| compound | system | theory | remark | result |
|---|---|---|---|---|
| amorphous HfO2 with 6.7 OH per nm² | bis(tert-butylimido)bis(dimethylamido)molybdenum adsorbed, 2.39 nm² cell | r2SCAN+rVV10 | not checked against measurements; one patch of a glass that a learned potential made | molecular adsorption energy (negative if bound) -1.70 eV |
| clean TiN (100) facet | Mo(CO)6 adsorbed on a full inhibitor layer of hexafluoroacetylacetone (enol) (bound by Hhfac → C5HO2F6* + ½ H2; 2.8 per nm²), 1.78 nm² cell | r2SCAN+rVV10 | its electronic state is in doubt | nearest-neighbor distance from the molecule's O to inhibitor H 2.47 angstrom; h(Mo) of the precursor above the uppermost heavy atom of the unperturbed layer 2.8 angstrom; Bader net charge of the adsorbate 0.00 e |
| amorphous SiO2 with 4.1 OH per nm² | reaction O-[C3H9Si]* + AlH3(NMe3) → O-AlH2(NMe3)* + [C3H9Si]H (AlH3(NMe3) = trihydrido(trimethylamine)aluminium) at a full inhibitor layer of (dimethylamino)trimethylsilane (bound by SiMe3(NMe2) + H* → SiC3H9* + C2H7N; 2.8 per nm²), less one molecule per cell,, 1.45 nm² cell, gas at 10 Pa | transition-state theory on ωB97M-V//r2SCAN+rVV10 | not checked against measurements; from a constrained structure, not a true saddle; one patch of a glass that a learned potential made; the slab has a lower form; with estimated vibrations | log10 of the first-order rate constant for reaction of the adsorbed species, in s⁻¹, at 250 °C 2.0 |
| clean (110) facet of W | reaction MoCl5 → MoCl4* + Cl* at a full inhibitor layer of octylphosphonic acid (bound by OctPO3H2 → PC8H18O3* + ½ H2; 5.4 per nm²), 1.48 nm² cell | optB88-vdW//r2SCAN+rVV10 | not checked against measurements; an inhibitor lifts off the surface, over an unknown barrier; from a constrained structure, not a true saddle; includes a rearrangement of the surface; the inhibitors move aside, over an unknown barrier; the top may be a constrained point on the way into the layer | transition-state energy referenced to the reactants at infinite separation 0.68 eV; ΔETS = ETS(with inhibitor) − ETS(without inhibitor), best site on each surface 6.68 eV |
| clean (0001) facet of Ru | HfCl4 adsorbed on a full inhibitor layer of (dimethylamino)dimethyl(octyl)silane (bound by SiMe2(nOct)(NMe2) → SiC12H28N* + ½ H2; 1.9 per nm²), less one molecule per cell,, 1.57 nm² cell | r2SCAN+rVV10 | it binds more strongly between the inhibitors; the reference layer relaxed to a lower form | nearest-neighbor distance from the molecule's Hf to inhibitor H 3.37 angstrom; h(Hf) of the precursor above the uppermost heavy atom of the unperturbed layer 1.6 angstrom; Bader net charge of the adsorbate 0.00 e |
| clean (111) facet of Cu | (cyclopentadienyl)tris(dimethylamido)hafnium adsorbed on a full inhibitor layer of (dimethylamino)dimethyl(octyl)silane (bound by SiMe2(nOct)(NMe2) → SiC12H28N* + ½ H2; 1.3 per nm²), less one molecule per cell,, 1.48 nm² cell | r2SCAN+rVV10 | - | nearest-neighbor distance from the molecule's H to surface Cu 2.23 angstrom; h(Hf) of the precursor above the uppermost heavy atom of the unperturbed layer -0.4 angstrom; Bader net charge of the adsorbate -0.03 e |